Computed values

According to r2SCAN, a neutral Nb monovacancy in rhombohedral ZrNbC2 in R-3m (28-atom cell, from the pure elements) (remark: doubtful: it includes the strain energy of another functional's geometry) has a formation energy of 6.36 eV.
At the r2SCAN level, a neutral Ta-on-Hf antisite defect in trigonal HfTaNbC3 in P3m1 (24-atom cell, from the pure elements) shows a formation energy of 1.07 eV.
According to PBEsol, a neutral Li monovacancy in rhombohedral Li2MgMn3O8 in R-3m (28-atom cell, from the pure elements) has a formation energy of 4.63 eV.
According to PBEsol, a neutral Fe-on-Ag antisite defect in cubic Fe3Ag in Pm-3m (32-atom cell, Fe-rich) has a formation energy of 0.84 eV.
According to PBEsol, a neutral Y vacancy (site 1 of 2) in Y2TaNbO8 in C2 (24-atom cell, from the pure elements) (remark: doubtful: the cell isn't fully relaxed) has a formation energy of 14.84 eV.
According to MACE-MPA-0 (machine-learned potential), a neutral Fe monovacancy in tetragonal NaFeAs (sodium iron arsenide) in P4/nmm (24-atom cell, from the pure elements) has a formation energy of 0.54 eV.
At the r2SCAN+rVV10 level, a neutral Bi-on-Se antisite defect in skippenite (Bi2Se2Te) (35-atom cell, from the pure elements) (remark: doubtful: it includes the strain energy of another functional's geometry) shows a formation energy of 1.27 eV.
According to PET-MAD-S 1.6 (machine-learned potential), a neutral Sn monovacancy in monoclinic ordered Sn0.125Si0.875 in Pm (under -1% of biaxial strain in the (001) plane ({10-10} on the underlying hexagonal axes), 32-atom cell, Sn-rich) has a formation energy of 2.59 eV.
At the revPBE level, a neutral Ge monovacancy (next to 3 Pb and 1 Si) in rhombohedral PbSiGe2 in R3m (28-atom cell, from the pure elements) (remark: doubtful: it includes the strain energy of another functional's geometry) shows a formation energy of -0.88 eV.
According to PET-MAD-S 1.6 (machine-learned potential), a neutral S-on-Pb antisite defect (next to 6 Te) in monoclinic Pb4SnS2Te3 in C2/m (30-atom cell, from the pure elements) has a formation energy of 1.97 eV.
At the r2SCAN level, a neutral Mg monovacancy in triclinic MgH2MoO5 in P-1 (36-atom cell, from the pure elements) (remark: doubtful: it includes the strain energy of another functional's geometry) shows a formation energy of 9.63 eV.
At the r2SCAN level, a neutral Cs monovacancy (site 2 of 2) in orthorhombic ordered Cs0.5Rb0.5Cl0.75Br0.25 in Pmm2 (under +0.8% of biaxial strain in the (100) plane ({110} on the underlying tetragonal axes), 32-atom cell, from the pure elements) (remark: doubtful: it includes the strain energy of another functional's geometry) shows a formation energy of 4.99 eV.
At the PBEsol level, a neutral Al monovacancy (next to 2 Ag and 4 Al) in monoclinic Hf4AuAgAl6 in C2/m (36-atom cell, from the pure elements) shows a formation energy of 2.51 eV.
According to LDA, a neutral F vacancy (next to 1 Co, 1 Fe and 2 Na) in Na2FeCoF6 in C2/m (30-atom cell, from the pure elements) has a formation energy of 5.18 eV.
According to PBEsol, a neutral Ta monovacancy in cubic KTO (40-atom cell, from the pure elements) has a formation energy of 18.33 eV.
At the PBE level, a neutral Si-on-Ge antisite defect (site 2 of 2) in trigonal Si2CGe in P3m1 (32-atom cell, from the pure elements) (remark: doubtful: it includes the strain energy of another functional's geometry) shows a formation energy of -0.41 eV.